According to PET-OMAD-S (machine-learned potential), Ru$_3$P$_2$ in No. 164 has a Hill shear modulus of 79.79 GPa, a Hill-averaged Young's modulus of 214.4 GPa, a C$_{11}$ of 359.4 GPa, a C$_{12}$ of 219.8 GPa, a C$_{13}$ of 176.2 GPa and a C$_{33}$ of 254.3 GPa.
According to MACE-MPA-0 (machine-learned potential), Ba$_2$Mg$_4$CoPt in No. 12 (2:2 superlattice) has a Hill shear modulus of 22.17 GPa, a Hill-averaged Young's modulus of 54.78 GPa, a polycrystalline Poisson's ratio ν (Hill average) of 0.235, a polycrystalline longitudinal elastic wave velocity v$_l$ of 3.641 km s⁻¹, an aggregate shear-wave velocity V$_S$ of 2.142 km s⁻¹ and an elastic Debye temperature θ$_D$ of 235.9 K.
At the MACE-MPA-0 (machine-learned potential) level, Ti$_2$Ta$_2$Ru$_2$Co$_3$Ni$_3$ in No. 160 (1:1 superlattice) shows a Hill shear modulus of 75.34 GPa, a Hill-averaged Young's modulus of 202.3 GPa, a C$_{11}$ of 324.7 GPa, a C$_{12}$ of 164.6 GPa, a C$_{13}$ of 158.6 GPa and a C$_{33}$ of 316.6 GPa.
According to PET-OMat-S (machine-learned potential), Gd$_2$VAsO$_8$ in No. 51 (2:2 superlattice) has a Hill shear modulus of 47.03 GPa, a Hill-averaged Young's modulus of 124.3 GPa, a polycrystalline Poisson's ratio ν (Hill average) of 0.322, a polycrystalline longitudinal elastic wave velocity v$_l$ of 5.673 km s⁻¹, an aggregate shear-wave velocity V$_S$ of 2.909 km s⁻¹ and an elastic Debye temperature θ$_D$ of 401.1 K.